Calculated properties

A-type lanthanum sesquioxide, cobalt atom occupying a lanthanum lattice site (Co_La), charge +2, spin 3, about Cs symmetry, nucleus: La with 7 O at 2.32 to 2.77 Å, 3.39 Å from the atom with the most spin / DD-PBE0 on HSE06 geometries (remark: hardly checked against measurements for such a metal; a lower, rearranged state exists; the isotropic part lacks core polarization) / isotropic HFCC for lanthanum-139: 6.25 MHz / anisotropic HF constant b of ¹³⁹La (defined by A∥ = a + 2b): 1.56 MHz
an intermediate of the gas-phase ligand exchange WOF4 + Al(N(CH3)2)3 → WO(N(CH3)2)F3 + Al(N(CH3)2)2F, singlet, with both the old and the new bonds / PBE0-D3(BJ)//ωB97X-D3(BJ) (remark: not checked against measurements) / ΔH_298 with respect to the isolated reactants: -173.8 kJ mol⁻¹
Ta on the Cu site at the (112)[1-10] symmetric tilt grain boundary of θ-CuAl2, boundary loaded with 1.21 solute atoms per nm² / r²SCAN (remark: may include another fault beside the boundary; a lower structure may exist) / nearest-neighbour Ta–Cu spacing (minimum): 2.63 Å / nearest-neighbour Ta–Al spacing (minimum): 2.63 Å / Δδn (normal expansion, relative to clean GB): 0.09 Å
H/Ge(110) (H-capped everywhere but the reacting site), band of the antisymmetric B-H stretch of BH2 bonded to Ge (one mode per cell) at the reacting site after the step BH3(g) → BH2* + H* (at two bonded surface atoms (bare Ge and bare Ge)), A_cell = 1.4 nm² / r²SCAN+rVV10 (remark: not checked against measurements; the product may have lower forms) / IR band intensity per simulation cell (electric field along the surface normal): 3.3 km/mol
reactant complex of the gas-phase abstraction Ru(cymene)(tmm) + F → Ru(cyclo[C(C(CH3)2)CHCHC(CH3)CHCH])(tmm) + HF, doublet; cymene: p-cymene, tmm: trimethylenemethane / r²SCAN-D4//ωB97X-D3(BJ) (remark: not checked against measurements) / ΔH_298 with respect to the isolated reactants: -235.3 kJ mol⁻¹
diamond cubic Si (Fd-3m), Sn on Si's site next to interstitial Ni, net spin 1 μB at charge +1 and 0 μB at charge 0 / HISS (remark: the pair isn't bound at some charges; this method missed its lab check) / (+1/0) charge transition level above the VBM: 0.40 eV / (+1/0) charge transition level below the CBM: 1.02 eV
4H-carborundum, sulfur atom occupying a carbon lattice site neighboring interstitial fluorine (S_C–F_i), 4H polytype, charge 0, spin 1/2, on the hexagonal site of C, about Cs symmetry, nucleus: Si with 4 C at 1.88 to 1.92 Å, 5.79 Å from the atom with the most spin / HSE06 (remark: probably depends on the cell's size) / net unpaired spin inside the atomic Voronoi polyhedron: 0.009 electrons / spin-up minus spin-down s occupation in the atom's PAW sphere: 0.003 electrons / integrated p spin density inside the atomic PAW sphere: 0.002 electrons / integrated d spin density inside the atomic PAW sphere: 0.001 electrons
Mg monomer at an A step (square microfacet) on Os(0001) / transition-state theory on r²SCAN+rVV10 (remark: this method missed its lab check on barriers; only a scale, as the barrier is under 3 kT) / single-path rate of terrace migration by hopping at 100 °C: 2.1e+11 s⁻¹ / single-path rate of terrace migration by hopping at 250 °C: 4.4e+11 s⁻¹ / single-path rate of terrace migration by hopping at 400 °C: 6.5e+11 s⁻¹
CO adsorbed on GaN(10-10), with one F on each top Ga and one H on each top N, associative (non-dissociative) adsorption at 1.01 nm⁻² / r²SCAN+rVV10 / net QTAIM charge of the adsorbate: 0.02 e / adsorption-induced change in vacuum level, ΔE_vac: -0.14 eV
α-cristobalite SiO2(101) with 4.9 single silanols per nm², band of the O-H stretch of weakly hydrogen-bonded OH bonded to Si (the higher in wavenumber of 2 such; 2 modes per cell) at the reacting site before the step O-H* + Ru(EtCp)(dmpd) → O-Ru(dmpd)* + EtCpH (dmpd = 2,4-dimethylpentadienyl), 1.6 nm² cell / r²SCAN+rVV10 (remark: not checked against measurements) / IR band intensity per simulation cell (electric field along the surface normal): 8.9 km/mol
amorphous In-Ga mixed oxide with a molar In-to-Ga ratio of 1:5, O atom (bonded to 1 In and 2 Ga; 2.07 Å from the defect) at an O vacancy (charge +2; the missing O was bonded to 4 Ga; nearest metals Ga at 2.1 Å, Ga at 2.3 Å, Ga at 2.4 Å, Ga at 2.7 Å and Ga at 3.1 Å) / r²SCAN (remark: such values missed their lab check; a learned potential made the glass; includes a lasting rearrangement of the glass) / ¹⁷O quadrupole coupling C_Q (eQV_zz/h): 5.36 MHz / electric-field-gradient (EFG) asymmetry η: 0.75
gaseous Mn(C10H27Si3)(C9H21Si2) (C10H27Si3 has SMILES C[Si](C)(C)[C-]([Si](C)(C)C)[Si](C)(C)C, C9H21Si2 has SMILES C[Si](C)(C)C=C[CH-][Si](C)(C)C), from the crystal, s.g. P-1, 2 f.u./primitive cell / rev-vdW-DF2 / electric dipole moment: 1.15 D / lowest harmonic vibrational wavenumber: 24 cm-1 / d_avg(Mn–C): 2.216 Å
TiSi2 (Cmcm), C49 structure, axes a < c < b, in tension along [001], other stresses relaxed / r²SCAN / tensile modulus at low strain: 283 GPa
an extra Ti atom in hydrogenated amorphous silicon carbonitride (SiCN:H) with 21% H, charge +4, Fermi level at mid-gap, mean over cells' lowest sites / PBEsol on r²SCAN geometries (remark: not checked against measurements; the glass is a bond-switching model; the guest binds to a flaw of the glass in some cells; the glass settled further in some cells) / solution energy relative to bulk Ti: 3.19 eV / incorporation energy relative to an isolated Ti atom: -2.63 eV
amorphous Ga-Zn mixed oxide with a molar Ga-to-Zn ratio of 1:2, O atom (bonded to 1 Ga and 2 Zn; 3.01 Å from the defect) at interstitial H (charge -1; as a hydroxyl; nearest metals Zn at 2.4 Å, Zn at 2.5 Å, Zn at 2.6 Å, Zn at 2.6 Å and Ga at 3.2 Å) / HSE06 on r²SCAN geometries (remark: such values missed their lab check; a learned potential made the glass; metals trap two of the electrons, and in HSE06 such forms are almost never as stable as charge +1; includes a lasting rearrangement of the glass) / ¹⁷O quadrupole coupling C_Q (eQV_zz/h): 4.53 MHz
SiO2 on a 4H-SiC(11-20) substrate, Si atom (bonded to 2 O at 1.74 to 1.96 Å, 2 C at 1.93 to 1.99 Å and 1 Si at 2.38 Å; 1.7 Å from the defect's centre; 0.5 Å into the 4H-SiC from the interface) at a C vacancy (charge 0; 0.8 Å into the 4H-SiC from the interface) in a stack / r²SCAN ΔSCF on HSE06 geometries (remark: atoms' shifts narrowly missed their lab check; one small model of the interface; atoms move off their sites; the frozen core made Si's shifts 12% too large in test molecules) / Si 2p core-level shift relative to the same atom in the defect-free structure: 0.42 eV
monoclinic gallium sesquioxide, vanadium atom occupying a gallium lattice site, charge +1, spin 1/2, on the Ga site with 6 O at a mean 2.00 Å, about Cs symmetry, nucleus: V with 6 O at 1.87 to 2.07 Å, part of the defect and with the most spin / PBEsol on HSE06 geometries (remark: transition-metal guests' couplings missed their lab check; the orbital term is left out, and may be large) / isotropic part of the ⁵¹V A tensor: -101 MHz / b(⁵¹V) (A∥ = a + 2b): -99.9 MHz
gaseous Sb(OMe)2, name: dimethoxoantimony / G0W0@ωB97X-D3(BJ)//ωB97X-D3(BJ) (remark: not checked against measurements) / binding energy of occupied level 1 counted down from the HOMO, degenerate levels counted once: 7.8 eV / binding energy of occupied level 2 counted down from the HOMO, degenerate levels counted once: 10.0 eV / binding energy of occupied level 3 counted down from the HOMO, degenerate levels counted once: 10.5 eV / binding energy of occupied level 4 counted down from the HOMO, degenerate levels counted once: 10.6 eV / binding energy of occupied level 5 counted down from the HOMO, degenerate levels counted once: 11.2 eV / binding energy of occupied level 6 counted down from the HOMO, degenerate levels counted once: 11.3 eV
In-doped layered hexagonal GaN (8.33% of cation sites, layers held flat), wz (0001) in-plane lattice, ε∥ = -3%, 1 SQS, Ga44In4N48 / r²SCAN+rVV10 (remark: not checked against measurements) / relative energy with respect to the wurtzite film: 687.4 meV per formula unit
amorphous Ga-Zn oxide (Ga:Zn = 1:1), Zn atom (bonded to 5 O; to 4 O without the defect; 3.19 Å from the defect) at interstitial H (charge -1; as a hydroxyl; nearest metals Ga at 2.5 Å, Zn at 2.6 Å, Zn at 2.8 Å, Zn at 2.8 Å and Ga at 3.1 Å) / r²SCAN (remark: such values missed their lab check; a learned potential made the glass; metals trap two of the electrons; includes a lasting rearrangement of the glass) / electric quadrupole interaction constant C_Q(⁶⁷Zn): 23.9 MHz / electric-field-gradient (EFG) asymmetry η: 0.23
amorphous In-Zn mixed oxide with a molar In-to-Zn ratio of 2:1, O atom (bonded to 3 In and 1 Zn; 3.61 Å from the defect) at an O vacancy (charge 0; the missing O was bonded to 3 In; nearest metals In at 1.3 Å, In at 1.7 Å, In at 3.4 Å, Zn at 3.5 Å and In at 3.5 Å) / r²SCAN (remark: such values missed their lab check; a learned potential made the glass; the structure isn't a minimum in HSE06; it may ionize in a larger cell; includes a lasting rearrangement of the glass) / ¹⁷O quadrupole coupling C_Q (eQV_zz/h): -2.46 MHz / electric-field-gradient (EFG) asymmetry η: 0.32
trigonal tellurium (P3121), substitutional carbon (C_Te) / HSE06 (remark: an unsure finite-size correction; a charge may not be stable; unreliable, as a larger cell changes the relaxation energy greatly; this method missed its lab check on levels) / reorganization energy for hole capture by the q = -2 defect: 0.15 eV / mean energy of the phonons coupled to hole capture by a centre of charge -2: 19 meV
the gas-phase protolysis Ga(CH3)2F + HF → Ga(CH3)F2 + CH4 / r²SCAN-D4//ωB97X-D3(BJ) / ΔH_rxn at 298 K: -106.3 kJ mol⁻¹
α-tin(II) oxide, sodium atom occupying a tin lattice site (Na_Sn), charge -1, atom: Sn with 4 O at 2.16 to 2.28 Å, 3.4 Å from the defect / PBEsol ΔSCF on r²SCAN geometries (remark: such values missed their lab check, which had only other elements) / Sn 3d BE shift vs. pristine crystal: -0.34 eV